Computed values

* α-krypton difluoride: GLLB-SC (remark: doubtful: the differences between the cells may be largely numerical noise or rounding) directionally averaged hole effective mass (harmonic mean) 1.285 m_0
* Pb2Mg6Se4Te3S [Fmm2], -3% biaxial strain in the (001) plane: PBEsol+D3(BJ) (remark: doubtful) directionally averaged hole effective mass (harmonic mean) 0.819 m_0
* ZnSnAsP [I2_12_12_1], +2.4% uniaxial strain along [100]: GLLB-SC directionally averaged hole effective mass (harmonic mean) 0.115 m_0
* TlYbSe2 [P6_3/mmc], on the lattice of CsYbSe2: DFT-PBEsol (remark: 4f levels left out) directionally averaged hole effective mass (harmonic mean) 0.298 m_0
* C6H28N6S6Ge2 [P-1]: mBEEF (remark: doubtful) directionally averaged hole effective mass (harmonic mean) 7.901 m_0
* LaInHgTe3 [Cmcm]: DFT-r2SCAN directionally averaged hole effective mass (harmonic mean) 0.328 m_0
* Hf2SnS5Se [P3m1]: DFT (LDA) directionally averaged hole effective mass (harmonic mean) 0.272 m_0
* NaSr2Ca2B3N6 [Fmmm]: DFT-r2SCAN directionally averaged hole effective mass (harmonic mean) 0.802 m_0
* Sr3TiSnO7 [I4mm]: DFT-r2SCAN directionally averaged hole effective mass (harmonic mean) 1.457 m_0
* Mg8SeTe7 [Pmm2]: mTASK directionally averaged hole effective mass (harmonic mean) 0.594 m_0
* NaLiZnTe2 [P3m1], +3% biaxial strain in the (0001) plane: DFT-PBEsol directionally averaged hole effective mass (harmonic mean) 0.346 m_0, total energy per atom referenced to zero strain 8.742 meV per atom, mean in-plane stress σ∥ (positive = tensile) 1.835 GPa
* Ca2ZrSnO6 [Pmm2]: DFT-HSE06 (remark: doubtful) directionally averaged hole effective mass (harmonic mean) 1.528 m_0
* Al2Sn2O7 [C2/c], on the lattice of Al2Ge2O7: DFT-PBEsol directionally averaged hole effective mass (harmonic mean) 1.087 m_0
* MgZn5S3Te3 [P3m1]: DFT-PBEsol directionally averaged hole effective mass (harmonic mean) 0.248 m_0
* LuScTa2O8 [P2], -0.75% biaxial strain in the (100) plane: DFT-PBEsol (remark: doubtful) directionally averaged hole effective mass (harmonic mean) 2.198 m_0
* Mo4SSe3Te4 [Cm], +1.2% shear strain between [010] and [100]: r2SCAN+rVV10 directionally averaged hole effective mass (harmonic mean) 1.558 m_0, total energy per atom referenced to zero strain 0.181 meV per atom, shearing stress (τ) 0.208 GPa